Relaxed structures from a DFT study of interstitial H in amorphous In-Sn-Zn oxide (In:Sn:Zn = 1:1:1)

They can include metastable forms and reference structures, such as a clean host or a free molecule. Learned potentials proposed many of the starting structures, and made any amorphous part.

A periodic cell (HIn20O90Sn20Zn20, charge +1), relaxed in r2SCAN:
151
Lattice="12.4666 0 0 0 12.4666 0 0 0 12.4666" pbc="T T T"
In 11.927 2.085 0.035
Sn 5.664 3.13 0.048
Zn 0.959 5.412 0.297
In 2.674 8.223 0.267
O 7.171 9.624 0.295
O 12.192 10.792 0.279
Sn 10.19 10.989 0.348
O 11.504 5.399 0.591
O 9.008 6.696 0.584
Sn 11.005 7.351 0.814
Zn 1.298 11.784 0.803
O 5.744 12.145 0.753
O 4.094 2.138 0.93
O 5.278 4.899 1.032
O 0.596 7.795 1.089
In 8.807 1.466 1.248
Zn 2.201 2.537 1.189
Zn 7.944 8.147 1.287
O 10.461 2.711 1.363
O 10.149 9.197 1.394
O 8.663 11.77 1.381
O 0.841 1.136 1.551
O 6.754 2.231 1.552
O 1.769 4.379 1.742
Zn 3.494 5.482 1.767
O 2.033 10.224 1.915
Sn 6.812 10.802 1.939
Zn 6.85 5.41 2.019
In 10.328 4.628 2.175
Sn 5.28 1.018 2.347
O 3.124 7.461 2.27
O 6.546 7.178 2.561
O 8.262 4.416 2.689
Zn 4.85 8.156 2.722
O 4.983 10.052 2.659
O 3.501 0.304 2.805
O 10.607 6.7 2.774
Sn 1.341 8.381 2.884
O 7.852 9.412 2.975
Zn 9.799 9.711 3.32
O 8.767 1.361 3.392
Sn 3.286 10.92 3.407
O 11.88 3.943 3.53
O 6.433 12.151 3.489
O 11.535 12.307 3.608
In 0.698 1.136 3.701
Sn 1.311 4.647 3.707
O 5.38 2.512 3.759
O 3.357 4.949 3.826
O 0.783 6.602 3.78
O 12.098 9.094 3.762
O 2.065 2.692 3.964
In 7.576 2.958 4.02
O 2.499 9.221 4.311
In 7.271 7.953 4.431
Sn 11.394 7.266 4.556
O 1.659 11.878 4.569
Sn 9.997 0.544 4.708
Zn 12.389 10.828 4.671
O 5.013 7.931 4.779
O 9.62 8.261 4.841
O 9.509 11.062 4.763
Sn 3.852 3.063 4.874
Zn 4.167 6.206 5.067
O 9.43 3.305 5.153
O 4.274 10.954 5.338
Zn 6.318 11.257 5.322
O 11.815 1.775 5.49
Sn 11.311 3.834 5.478
O 10.632 5.735 5.619
O 0.817 4.461 5.776
O 7.194 6.444 5.934
Sn 3.701 9.03 5.928
O 6.983 3.04 6.032
O 4.599 4.554 6.003
O 7.222 9.452 5.972
O 0.129 7.493 6.242
O 3.559 1.694 6.304
In 9.385 9.684 6.367
In 2.694 12.168 6.43
O 9.129 0.922 6.486
O 3.111 7.106 6.502
O 11.803 10.35 6.491
Zn 9.05 6.116 6.614
O 2.219 10.022 6.946
Sn 8.791 2.872 7.066
Sn 6.271 4.685 7.1
In 1.059 5.806 7.338
O 6.465 11.844 7.259
Sn 0.606 8.985 7.415
O 10.764 3.448 7.504
In 6.842 8.014 7.574
O 1.038 0.273 7.656
In 12.253 1.896 7.706
O 8.204 4.719 7.735
O 9.021 7.831 7.724
O 4.778 9.041 7.7
Zn 8.177 12.458 7.959
Zn 4.181 2.135 8.075
O 9.409 10.842 8.056
O 5.633 6.349 8.151
In 11.443 11.367 8.341
O 3.759 11.986 8.325
O 5.557 3.356 8.434
Sn 3.711 6.992 8.459
O 2.719 5.208 8.642
O 1.713 7.709 8.603
Sn 5.401 10.838 8.584
O 11.923 6.146 8.667
O 0.64 3.452 8.766
O 11.643 9.089 8.845
O 8.319 2.069 8.877
O 10.921 0.782 8.958
In 10.375 7.454 9.289
O 6.92 9.362 9.273
O 2.911 1.912 9.547
In 2.086 12.398 9.573
In 11.346 4.401 9.677
O 0.55 11.094 9.706
Zn 6.745 2.797 9.818
Zn 8.577 10.297 9.793
O 8.14 12.179 10.029
Sn 2.13 3.777 10.136
O 9.634 5.675 10.052
Zn 0.712 6.943 10.209
O 4.205 7.611 10.256
H 2.205 8.877 10.285
Sn 9.538 1.256 10.414
O 5.412 11.107 10.561
O 10.775 2.827 10.84
O 0.774 5.138 10.844
O 1.59 8.677 11.004
In 12.171 9.696 10.967
O 10.031 10.149 11.012
O 5.515 1.698 11.051
O 3.933 3.964 11.121
O 6.791 4.22 11.233
O 11.445 7.701 11.244
In 5.894 8.945 11.194
Zn 6.729 0.162 11.376
Zn 3.564 1.523 11.449
In 8.166 5.753 11.41
In 4.742 5.86 11.396
O 6.507 6.978 11.586
O 2.636 12.237 11.711
O 8.102 1.706 11.756
O 1.413 2.599 11.762
O 10.535 0.441 12.091
Zn 4.216 11.248 12.223
O 2.902 6.194 12.411
O 4.295 9.373 12.458

A periodic cell (HIn20O90Sn20Zn20, charge +1), relaxed in HSE06:
151
Lattice="12.4666 0 0 0 12.4666 0 0 0 12.4666" pbc="T T T"
In 11.914 2.076 0.036
Sn 5.701 3.117 0.07
Zn 0.95 5.374 0.299
In 2.652 8.209 0.271
O 7.129 9.608 0.308
O 12.191 10.8 0.255
Sn 10.198 10.987 0.333
O 11.499 5.418 0.607
O 9.009 6.719 0.57
Sn 11.006 7.362 0.82
Zn 1.298 11.785 0.804
O 5.745 12.144 0.756
O 4.113 2.139 0.922
O 5.28 4.877 1.036
O 0.591 7.822 1.11
Zn 2.205 2.529 1.172
In 8.82 1.45 1.256
Zn 7.937 8.151 1.298
O 10.454 2.717 1.352
O 10.164 9.21 1.394
O 8.671 11.757 1.362
O 0.84 1.137 1.563
O 6.765 2.21 1.558
O 1.765 4.367 1.76
Zn 3.486 5.475 1.776
O 2.027 10.24 1.941
Sn 6.806 10.802 1.932
Zn 6.842 5.41 2.041
In 10.332 4.63 2.178
Sn 5.286 1.009 2.346
O 3.121 7.472 2.266
O 6.546 7.178 2.58
O 4.971 10.063 2.636
O 8.265 4.406 2.689
Zn 4.843 8.168 2.743
O 3.519 0.3 2.815
O 10.612 6.705 2.772
Sn 1.35 8.386 2.896
O 7.841 9.42 2.979
Zn 9.787 9.716 3.323
O 8.792 1.358 3.401
Sn 3.289 10.923 3.413
O 11.874 3.961 3.539
O 6.434 12.144 3.475
O 11.555 12.322 3.646
In 0.72 1.128 3.709
Sn 1.304 4.646 3.717
O 5.384 2.5 3.756
O 3.342 4.944 3.837
O 0.786 6.602 3.78
O 12.124 9.086 3.785
O 2.057 2.698 3.997
In 7.6 2.949 4.023
O 2.524 9.219 4.306
In 7.262 7.961 4.437
Sn 11.401 7.265 4.549
O 1.679 11.887 4.584
Sn 10.012 0.549 4.723
Zn 12.401 10.827 4.692
O 5.01 7.938 4.788
O 9.638 8.267 4.845
O 9.539 11.069 4.781
Sn 3.861 3.058 4.862
Zn 4.157 6.206 5.077
O 9.436 3.31 5.16
O 4.271 10.953 5.337
Zn 6.305 11.261 5.33
O 11.806 1.786 5.5
Sn 11.308 3.837 5.48
O 10.64 5.739 5.608
O 0.798 4.473 5.778
O 7.203 6.456 5.924
Sn 3.705 9.035 5.936
O 7.003 3.053 6.021
O 4.627 4.542 5.974
O 7.232 9.444 5.973
O 0.119 7.495 6.247
O 3.573 1.704 6.299
In 9.381 9.679 6.363
In 2.702 12.173 6.443
O 9.125 0.937 6.479
O 3.118 7.12 6.504
O 11.826 10.355 6.52
Zn 9.056 6.132 6.603
O 2.213 10.008 6.933
Sn 8.796 2.88 7.066
Sn 6.287 4.695 7.075
In 1.025 5.813 7.334
O 6.466 11.827 7.274
Sn 0.612 8.977 7.416
O 10.762 3.447 7.497
In 6.838 8.02 7.575
O 1.061 0.301 7.664
In 12.236 1.886 7.711
O 8.207 4.724 7.713
O 9.016 7.834 7.739
O 4.794 9.061 7.687
Zn 8.187 12.455 7.948
O 9.416 10.827 8.046
Zn 4.157 2.212 8.065
O 5.619 6.355 8.096
O 3.74 11.941 8.332
O 5.572 3.389 8.417
Sn 3.694 6.941 8.443
In 11.436 11.352 8.354
O 2.682 5.181 8.606
O 1.707 7.688 8.59
Sn 5.395 10.829 8.584
O 11.906 6.127 8.671
O 0.606 3.421 8.798
O 11.659 9.069 8.85
O 10.906 0.766 8.945
O 8.335 2.097 8.883
In 10.38 7.446 9.287
O 6.908 9.345 9.286
O 2.903 1.918 9.541
In 2.087 12.396 9.57
In 11.33 4.394 9.683
O 0.541 11.101 9.704
Zn 6.752 2.835 9.81
Zn 8.569 10.307 9.785
O 8.155 12.195 10.008
Sn 2.099 3.768 10.136
O 9.629 5.687 10.069
Zn 0.697 6.942 10.205
O 4.194 7.551 10.225
H 2.208 8.844 10.289
Sn 9.539 1.257 10.411
O 5.434 11.11 10.548
O 10.773 2.817 10.834
O 0.771 5.139 10.841
O 1.583 8.66 10.999
In 12.173 9.695 10.96
O 10.029 10.152 11.009
O 5.542 1.727 11.054
O 3.901 3.967 11.094
In 5.878 8.927 11.192
O 6.817 4.214 11.269
O 11.437 7.714 11.254
Zn 6.738 0.17 11.364
Zn 3.594 1.548 11.422
In 4.719 5.841 11.407
In 8.157 5.776 11.411
O 6.478 6.962 11.57
O 2.651 12.262 11.691
O 8.122 1.679 11.771
O 1.379 2.618 11.773
O 10.545 0.436 12.08
Zn 4.223 11.248 12.201
O 2.9 6.19 12.429
O 4.246 9.366 12.388

A periodic cell (HIn20O90Sn20Zn20, charge -1), relaxed in r2SCAN:
151
Lattice="12.4666 0 0 0 12.4666 0 0 0 12.4666" pbc="T T T"
O 4.425 9.353 0.126
Sn 5.589 3.164 0.165
O 12.21 10.902 0.235
O 11.414 5.441 0.283
O 9.07 7.234 0.294
O 7.207 9.722 0.271
Sn 10.197 11.045 0.31
Zn 1.016 5.656 0.375
Sn 10.976 7.509 0.757
Zn 1.366 11.747 0.806
O 5.71 12.116 0.784
O 4.078 2.052 1.04
O 0.598 7.632 1.021
In 8.772 1.652 1.119
Zn 2.222 2.613 1.139
O 10.61 2.641 1.241
O 8.391 4.587 1.295
O 5.293 4.779 1.315
Zn 7.807 8.163 1.302
O 8.643 11.914 1.271
O 0.918 1.117 1.492
O 10.316 9.373 1.47
O 6.732 2.182 1.589
O 1.793 4.46 1.707
Zn 3.564 5.517 1.668
In 10.391 4.602 1.923
O 2.028 10.226 1.946
Sn 6.854 10.843 1.943
O 3.167 7.469 2.101
Zn 6.867 5.232 2.331
Sn 5.232 0.964 2.382
O 10.629 6.649 2.633
O 6.616 7.144 2.56
Zn 4.889 8.138 2.616
O 5.046 10.045 2.738
O 3.461 0.223 2.836
Sn 1.428 8.337 2.759
O 7.88 9.438 2.956
O 8.797 1.508 3.287
Zn 9.831 9.75 3.316
O 11.865 4.064 3.367
Sn 3.301 10.857 3.443
O 11.529 12.094 3.409
O 6.476 12.164 3.518
In 0.687 1.028 3.593
Sn 1.33 4.638 3.688
O 0.836 6.594 3.728
O 12.185 8.998 3.694
H 6.993 4.617 3.843
O 5.296 2.326 3.891
O 2.035 2.655 3.914
O 3.354 4.915 3.917
In 7.418 2.844 4.138
O 2.531 9.148 4.297
Sn 11.412 7.206 4.448
In 7.274 7.977 4.429
Sn 10.02 0.505 4.508
Zn 12.389 10.734 4.589
O 1.625 11.838 4.621
O 5.047 7.916 4.714
O 9.481 11.058 4.749
O 9.674 8.258 4.791
Sn 3.786 3.062 4.916
O 11.651 1.725 4.984
O 9.284 3.498 5.071
Zn 4.271 6.166 5.106
Sn 11.258 3.718 5.269
Zn 6.332 11.244 5.339
O 4.255 10.957 5.379
O 10.679 5.686 5.565
O 0.733 4.399 5.694
Sn 3.749 9.012 5.916
O 7.259 6.508 5.967
O 7.273 9.475 5.973
O 4.635 4.506 6.085
O 6.954 2.932 6.191
O 12.464 7.389 6.239
O 9.097 0.953 6.271
O 3.495 1.713 6.368
In 9.454 9.667 6.367
O 11.82 10.273 6.431
O 3.27 7.125 6.518
In 2.599 12.196 6.477
Zn 9.107 6.101 6.588
Sn 8.853 2.865 7.008
O 2.203 9.928 6.995
Sn 6.299 4.63 7.221
O 10.879 3.327 7.262
O 6.477 11.862 7.28
In 0.489 5.583 7.402
Sn 0.605 8.838 7.382
In 6.897 8.016 7.589
O 0.931 0.436 7.714
O 8.278 4.704 7.723
O 9.085 7.852 7.741
O 4.85 9.072 7.663
Zn 8.241 0.034 7.813
O 9.451 10.909 8.028
Zn 4.183 2.202 8.099
O 5.691 6.363 8.189
In 11.558 11.434 8.213
In 12.246 2.17 8.35
O 3.716 11.936 8.315
O 1.605 7.275 8.425
Sn 3.711 7.028 8.48
O 5.605 3.321 8.581
O 1.048 3.787 8.562
Sn 5.408 10.826 8.58
O 10.767 0.77 8.803
O 8.312 1.974 8.765
O 11.732 9.12 8.839
O 11.655 6.066 8.926
O 6.979 9.401 9.279
O 3.428 5.245 9.359
In 10.232 7.516 9.461
O 2.92 1.922 9.574
In 2.115 12.39 9.611
Zn 8.633 10.387 9.785
O 0.367 11.429 9.862
Zn 6.85 2.753 9.965
Zn 0.78 7.064 10.223
O 4.28 7.779 10.219
O 8.151 12.22 10.23
Sn 9.552 1.307 10.33
Sn 2.22 3.836 10.255
O 9.383 5.745 10.327
O 11.189 2.744 10.474
In 11.225 4.824 10.641
O 5.363 11.077 10.552
O 1.601 8.741 10.832
O 0.878 5.237 10.925
In 12.281 9.756 10.94
O 10.07 10.116 11.012
In 4.779 5.723 11.07
O 5.632 1.645 11.191
O 6.52 4.31 11.221
O 11.468 7.746 11.215
In 5.957 8.899 11.206
Zn 6.638 0 11.398
Zn 3.656 1.531 11.451
O 3.853 3.719 11.494
O 8.332 2.24 11.584
O 1.389 2.591 11.729
O 6.4 6.938 11.74
O 2.693 12.248 11.723
In 8.055 5.625 11.893
O 10.512 0.468 11.963
O 3.061 6.147 12.284
In 2.827 8.173 12.334
Zn 4.193 11.182 12.255
In 12.018 1.89 12.412

A periodic cell (HIn20O90Sn20Zn20, charge -1), relaxed in HSE06:
151
Lattice="12.4666 0 0 0 12.4666 0 0 0 12.4666" pbc="T T T"
In 11.97 1.923 0.009
O 4.388 9.412 0.009
Sn 5.59 3.153 0.169
O 12.247 10.882 0.181
O 11.399 5.447 0.298
O 9.068 7.258 0.318
O 7.168 9.692 0.281
Sn 10.248 11.034 0.31
Zn 1.001 5.67 0.387
Sn 10.973 7.518 0.767
Zn 1.385 11.746 0.787
O 5.768 12.159 0.769
O 4.079 2.057 1.042
O 0.586 7.63 1.044
Zn 2.209 2.606 1.143
In 8.75 1.563 1.232
O 10.544 2.608 1.331
O 8.389 4.63 1.266
O 5.278 4.767 1.306
Zn 7.798 8.166 1.329
O 8.69 11.85 1.303
O 0.894 1.113 1.514
O 10.358 9.388 1.488
O 6.72 2.205 1.629
Zn 3.549 5.517 1.638
O 1.788 4.465 1.718
In 10.369 4.609 1.913
Sn 6.839 10.835 1.92
O 2.021 10.216 1.953
O 3.167 7.478 2.085
Zn 6.859 5.22 2.315
Sn 5.237 0.959 2.376
O 10.641 6.652 2.632
O 6.615 7.132 2.585
Zn 4.883 8.126 2.654
O 5.031 10.036 2.68
O 3.478 0.195 2.797
Sn 1.434 8.335 2.763
O 7.859 9.446 2.962
Zn 9.797 9.788 3.322
O 8.753 1.445 3.387
O 11.855 4.074 3.357
Sn 3.312 10.844 3.419
O 6.455 12.137 3.493
O 11.525 12.112 3.496
In 0.678 1.027 3.615
Sn 1.315 4.64 3.691
O 0.84 6.594 3.735
O 12.222 8.995 3.716
H 7.01 4.573 3.839
O 5.282 2.287 3.917
O 2.015 2.659 3.924
O 3.324 4.905 3.945
In 7.397 2.821 4.191
O 2.562 9.141 4.281
Sn 11.42 7.221 4.437
In 7.266 7.986 4.431
Sn 10.027 0.512 4.597
Zn 12.427 10.726 4.615
O 1.655 11.848 4.611
O 5.042 7.924 4.723
O 9.695 8.28 4.784
O 9.465 11.079 4.792
Sn 3.776 3.063 4.899
O 11.656 1.75 5.026
O 9.278 3.463 5.098
Zn 4.264 6.166 5.115
Sn 11.232 3.746 5.245
Zn 6.343 11.237 5.333
O 4.256 10.95 5.355
O 10.647 5.699 5.509
O 0.699 4.409 5.694
O 7.247 6.521 5.946
Sn 3.751 9.017 5.921
O 4.681 4.491 6.036
O 7.288 9.464 5.972
O 6.982 2.908 6.236
O 12.436 7.382 6.251
O 9.17 0.965 6.399
O 3.469 1.741 6.361
In 9.46 9.652 6.368
O 3.287 7.136 6.527
O 11.851 10.276 6.456
In 2.645 12.188 6.45
Zn 9.097 6.135 6.557
O 2.199 9.893 6.976
Sn 8.876 2.891 7.054
O 10.899 3.368 7.247
Sn 6.311 4.641 7.194
O 6.497 11.856 7.267
In 0.456 5.577 7.407
Sn 0.601 8.825 7.389
O 0.969 0.424 7.647
In 6.882 8.019 7.583
O 4.879 9.113 7.637
O 8.274 4.738 7.686
O 9.068 7.854 7.739
Zn 8.252 0.002 7.875
O 9.516 10.88 8.015
In 12.331 2.144 8.114
Zn 4.134 2.261 8.093
O 5.674 6.361 8.139
In 11.561 11.46 8.199
O 3.72 11.919 8.297
O 1.596 7.239 8.405
O 5.578 3.364 8.546
Sn 3.696 6.982 8.473
O 1.013 3.777 8.576
Sn 5.429 10.842 8.569
O 11.722 9.041 8.835
O 10.914 0.834 8.89
O 8.395 2.163 8.884
O 11.638 6.032 8.936
O 6.985 9.38 9.282
O 3.401 5.22 9.362
In 10.236 7.497 9.438
O 2.874 1.933 9.561
In 2.132 12.383 9.589
O 0.468 11.283 9.721
Zn 8.651 10.369 9.767
Zn 6.804 2.807 9.925
O 8.201 12.249 9.988
Zn 0.768 7.043 10.213
O 4.29 7.751 10.172
Sn 2.177 3.829 10.275
O 9.363 5.781 10.339
Sn 9.586 1.326 10.363
O 5.471 11.158 10.515
O 11.005 2.811 10.713
In 11.193 4.846 10.668
O 1.581 8.691 10.847
O 0.853 5.225 10.938
In 12.278 9.726 10.905
O 10.071 10.129 11.018
In 4.75 5.712 11.072
O 5.578 1.695 11.152
O 11.44 7.741 11.227
In 5.95 8.897 11.185
Zn 6.782 0.173 11.342
O 6.551 4.288 11.25
Zn 3.628 1.558 11.441
O 3.825 3.736 11.501
O 8.183 1.836 11.702
O 1.347 2.593 11.746
O 6.363 6.928 11.714
O 2.704 12.258 11.686
In 8.037 5.68 11.893
O 10.566 0.432 11.957
Zn 4.291 11.263 12.172
O 3.05 6.175 12.272
In 2.823 8.195 12.343

A periodic cell (HIn20O90Sn20Zn20, charge -1), relaxed in r2SCAN:
151
Lattice="12.4666 0 0 0 12.4666 0 0 0 12.4666" pbc="T T T"
Sn 5.642 3.151 0.091
O 4.416 9.392 0.086
O 7.238 9.648 0.244
O 11.434 5.348 0.345
O 12.173 10.813 0.295
Sn 10.168 10.974 0.273
Zn 1.031 5.634 0.401
O 8.972 6.722 0.516
Sn 10.94 7.369 0.742
Zn 1.325 11.733 0.8
O 5.726 12.097 0.752
O 4.127 2.038 0.992
O 0.572 7.607 1.026
In 8.824 1.525 1.068
Zn 2.268 2.606 1.122
O 10.547 2.709 1.137
O 5.332 4.75 1.267
Zn 7.842 8.105 1.267
O 10.163 9.205 1.348
O 8.64 11.818 1.251
O 0.94 1.12 1.481
O 6.796 2.138 1.476
O 1.83 4.437 1.714
Zn 3.595 5.5 1.688
O 2.028 10.248 1.946
Sn 6.832 10.793 1.915
Zn 6.933 5.418 2.013
In 10.364 4.553 2.064
O 3.168 7.479 2.087
Sn 5.298 0.978 2.355
O 8.326 4.316 2.557
O 10.693 6.589 2.637
O 6.592 7.157 2.609
Zn 4.875 8.137 2.666
O 5.025 10.042 2.711
Sn 1.423 8.338 2.753
O 3.532 0.274 2.906
O 7.843 9.407 2.95
O 8.885 1.384 3.219
Zn 9.804 9.666 3.237
O 11.956 3.948 3.367
Sn 3.31 10.879 3.442
O 11.604 12.105 3.374
O 6.492 12.143 3.485
In 0.758 1.037 3.595
Sn 1.382 4.634 3.701
O 12.177 8.991 3.676
O 5.438 2.473 3.759
O 0.865 6.59 3.752
O 2.114 2.662 3.925
O 3.414 4.938 3.857
In 7.628 2.899 3.957
O 2.547 9.15 4.286
Sn 11.42 7.187 4.445
Sn 10.092 0.478 4.499
In 7.27 7.953 4.496
Zn 12.399 10.733 4.571
O 1.66 11.833 4.616
O 5.047 7.908 4.729
O 9.66 8.218 4.667
O 9.565 11.019 4.664
Sn 3.9 3.06 4.864
O 11.753 1.649 5.049
O 9.427 3.349 5.048
Zn 4.23 6.178 5.118
Sn 11.369 3.647 5.29
Zn 6.353 11.222 5.33
O 4.277 10.954 5.373
O 10.716 5.608 5.491
O 0.79 4.41 5.721
Sn 3.771 9.021 5.923
O 7.042 3.075 5.988
O 7.277 6.386 5.968
O 7.281 9.441 6.017
O 4.642 4.519 6.064
O 9.113 0.898 6.245
O 3.588 1.707 6.317
O 12.39 7.358 6.28
In 9.468 9.671 6.27
O 11.85 10.26 6.422
Zn 9.171 6.036 6.531
O 3.215 7.139 6.512
In 2.628 12.22 6.462
Sn 8.877 2.828 6.962
O 2.206 9.933 6.984
Sn 6.368 4.691 7.121
O 6.467 11.887 7.248
O 10.915 3.3 7.272
Sn 0.637 8.816 7.346
O 9.3 7.861 7.405
In 0.397 5.557 7.458
O 0.952 0.428 7.728
O 8.348 4.667 7.741
O 4.788 9.048 7.698
In 7.149 7.905 7.845
Zn 8.256 12.448 7.782
O 9.463 10.856 8.007
Zn 4.217 2.232 8.07
O 5.707 6.366 8.171
In 11.567 11.392 8.222
O 3.706 11.952 8.293
In 12.249 2.134 8.377
O 1.549 7.231 8.442
O 5.693 3.321 8.457
Sn 3.735 7.044 8.452
Sn 5.389 10.826 8.535
O 1.012 3.792 8.585
O 8.329 1.934 8.72
O 10.762 0.723 8.794
O 11.802 9.119 8.847
O 11.432 5.963 8.958
O 6.914 9.536 9.237
O 3.421 5.255 9.345
In 10.251 7.673 9.296
O 2.936 1.941 9.539
In 2.113 12.387 9.597
O 8.277 7.33 9.771
Zn 8.618 10.371 9.768
Zn 6.882 2.774 9.889
O 0.364 11.419 9.897
Sn 2.224 3.836 10.238
O 4.277 7.758 10.219
O 8.175 12.198 10.249
Sn 9.562 1.276 10.32
Zn 0.779 7.052 10.261
O 11.25 2.668 10.463
O 5.318 11.125 10.522
In 11.24 4.761 10.716
H 9.401 4.856 10.773
O 0.863 5.233 10.925
O 1.584 8.703 10.879
In 12.283 9.722 10.964
O 10.101 10.104 10.951
O 5.642 1.67 11.107
O 6.563 4.367 11.149
In 4.723 5.726 11.084
O 11.368 7.65 11.203
In 5.943 8.916 11.17
Zn 6.62 0.007 11.347
In 7.976 5.973 11.275
Zn 3.663 1.533 11.42
O 3.878 3.725 11.47
O 8.333 2.213 11.557
O 1.407 2.607 11.728
O 2.661 12.272 11.714
O 6.251 6.969 11.92
O 10.5 0.447 12.012
Zn 4.176 11.213 12.215
O 3.029 6.132 12.308
In 12.03 1.893 12.426
In 2.847 8.168 12.37

A periodic cell (HIn20O90Sn20Zn20, charge -1), relaxed in HSE06:
151
Lattice="12.4666 0 0 0 12.4666 0 0 0 12.4666" pbc="T T T"
O 4.367 9.404 0.021
Sn 5.64 3.154 0.095
O 12.186 10.827 0.247
O 7.193 9.637 0.252
Sn 10.193 10.982 0.269
O 11.414 5.355 0.357
Zn 1.015 5.641 0.422
O 8.961 6.742 0.52
Sn 10.928 7.378 0.749
O 5.741 12.108 0.742
Zn 1.328 11.735 0.801
O 4.132 2.041 0.99
In 8.82 1.515 1.086
Zn 2.264 2.601 1.124
O 0.559 7.607 1.051
O 10.529 2.713 1.154
O 8.65 11.809 1.227
O 5.33 4.74 1.276
Zn 7.81 8.103 1.272
O 10.191 9.227 1.352
O 0.924 1.123 1.495
O 6.792 2.14 1.472
O 1.828 4.439 1.728
Zn 3.588 5.496 1.681
Sn 6.824 10.795 1.902
O 2.016 10.25 1.966
In 10.36 4.56 2.078
Zn 6.919 5.405 2.051
O 3.156 7.487 2.085
Sn 5.303 0.976 2.343
O 8.329 4.316 2.586
O 10.695 6.596 2.637
O 6.583 7.154 2.626
Zn 4.86 8.144 2.691
O 5.011 10.047 2.675
Sn 1.424 8.336 2.767
O 3.549 0.257 2.886
O 7.827 9.412 2.946
O 8.882 1.364 3.238
Zn 9.782 9.673 3.243
O 11.956 3.966 3.374
Sn 3.316 10.877 3.44
O 11.611 12.107 3.416
O 6.483 12.133 3.461
In 0.755 1.036 3.607
Sn 1.379 4.634 3.71
O 12.203 8.982 3.704
O 5.438 2.455 3.761
O 0.865 6.586 3.756
O 2.108 2.664 3.939
O 3.399 4.929 3.875
In 7.644 2.888 3.969
O 2.567 9.15 4.276
Sn 11.427 7.189 4.444
Sn 10.097 0.481 4.519
In 7.253 7.958 4.498
Zn 12.416 10.73 4.594
O 1.68 11.85 4.627
O 5.036 7.916 4.738
O 9.677 8.226 4.672
O 9.573 11.027 4.686
Sn 3.904 3.056 4.849
O 11.747 1.666 5.032
O 9.44 3.335 5.054
Zn 4.231 6.174 5.13
Sn 11.37 3.655 5.288
Zn 6.343 11.219 5.334
O 4.274 10.946 5.363
O 10.712 5.609 5.463
O 0.777 4.418 5.726
O 7.272 6.372 5.927
Sn 3.761 9.023 5.929
O 7.067 3.068 5.983
O 4.671 4.501 6.039
O 7.285 9.429 6.013
O 9.14 0.904 6.272
O 3.592 1.725 6.312
O 12.384 7.347 6.289
In 9.458 9.666 6.271
O 11.865 10.259 6.447
Zn 9.16 6.048 6.488
O 3.23 7.141 6.521
In 2.638 12.241 6.463
Sn 8.893 2.833 6.964
O 2.191 9.901 6.967
Sn 6.388 4.69 7.092
O 10.927 3.294 7.263
O 6.476 11.871 7.257
O 9.278 7.858 7.403
Sn 0.63 8.799 7.357
In 0.403 5.551 7.466
O 0.973 0.465 7.732
O 8.355 4.672 7.704
O 4.791 9.067 7.683
Zn 8.259 12.457 7.811
In 7.15 7.9 7.858
O 9.477 10.849 8
Zn 4.204 2.289 8.065
O 5.709 6.367 8.118
In 11.562 11.388 8.219
O 3.695 11.924 8.281
In 12.254 2.143 8.373
O 5.714 3.341 8.435
Sn 3.74 7.012 8.444
O 1.555 7.209 8.431
Sn 5.388 10.819 8.525
O 1.007 3.794 8.605
O 8.371 1.979 8.737
O 10.809 0.718 8.842
O 11.788 9.062 8.845
O 11.453 5.95 8.981
O 6.905 9.519 9.246
In 10.249 7.633 9.28
O 3.421 5.24 9.351
O 2.934 1.956 9.54
In 2.119 12.393 9.581
O 8.289 7.304 9.76
Zn 8.619 10.373 9.763
O 0.427 11.322 9.81
Zn 6.888 2.804 9.884
Zn 0.76 7.031 10.245
O 4.29 7.735 10.182
O 8.185 12.219 10.185
Sn 9.578 1.283 10.33
Sn 2.213 3.837 10.257
O 11.232 2.685 10.488
O 5.341 11.148 10.495
In 11.232 4.764 10.741
H 9.391 4.86 10.779
O 0.857 5.223 10.947
O 1.552 8.661 10.905
In 12.271 9.702 10.944
O 10.101 10.126 10.956
O 5.645 1.697 11.104
In 4.711 5.73 11.091
O 6.569 4.373 11.174
O 11.334 7.65 11.217
In 5.916 8.914 11.164
Zn 6.64 0.042 11.314
In 7.971 5.989 11.287
Zn 3.67 1.546 11.408
O 3.87 3.736 11.479
O 8.329 2.158 11.578
O 1.391 2.609 11.737
O 2.665 12.285 11.687
O 6.24 6.974 11.896
O 10.52 0.452 12.011
Zn 4.197 11.237 12.186
O 3.033 6.146 12.311
In 12.015 1.912 12.446
In 2.816 8.167 12.39
